First-principles data

SnGa$_{3}$Au$_{4}$Ca$_{2}$ (P$\bar{4}$m2) by r2SCAN => N(E$_{F}$) 0.38 per eV per atom
YSrSe$_{2}$ (R$\bar{3}$m) by r2SCAN+rVV10 => N(E$_{F}$) 0.38 per eV per atom
IrNi$_{2}$Ba (R$\bar{3}$m) by r2SCAN => N(E$_{F}$) 1.25 per eV per atom
ZnPdCaBa (R3m) by r2SCAN+rVV10 => N(E$_{F}$) 0.56 per eV per atom
InCu$_{2}$Ge (P2$_{1}$/m) by r2SCAN => N(E$_{F}$) 0.30 per eV per atom
V$_{2}$B (I4/mcm) by r2SCAN => N(E$_{F}$) 0.58 per eV per atom
MnTeI (Pmmn) by r2SCAN+rVV10 => N(E$_{F}$) 0.50 per eV per atom
Mn2ZnAl (P4/mmm) by r2SCAN => N(E$_{F}$) 0.52 per eV per atom
Zn$_{8}$AuRh$_{2}$ (C2/m) by r2SCAN => N(E$_{F}$) 0.22 per eV per atom
HfTe (P-6m2) by r2SCAN => N(E$_{F}$) 0.092 per eV per atom
Ca3Rh2In3 (P-62m) by r2SCAN => N(E$_{F}$) 0.57 per eV per atom
GaCu$_{2}$Pt$_{4}$ (P1) by r2SCAN => N(E$_{F}$) 0.40 per eV per atom
Ca2PaIr2 (C2/c) by r2SCAN => N(E$_{F}$) 0.44 per eV per atom
TaRh2Au (Pmmn) by r2SCAN => N(E$_{F}$) 0.54 per eV per atom
Ba3MgIn (Cmcm) by r2SCAN => N(E$_{F}$) 0.63 per eV per atom
Al$_{4}$CrHf (Pmma) by r2SCAN => N(E$_{F}$) 0.39 per eV per atom